First-principles data

1. alpha-quartz silica, P replacing Si complexed with F replacing O, charge -1, spin 1/2, about C1 symmetry, nucleus: F with 1 Si at 1.69 Å, part of the defect, 2.64 Å from the atom with the most spin: r²SCAN on HSE06 geometries (remark: this charge is never the stable one; in a test radical the isotropic part was over 25% off the all-electron value) isotropic ¹⁹F hyperfine coupling a 151 MHz, axial ¹⁹F hyperfine coupling b (A∥ = a + 2b) 66.6 MHz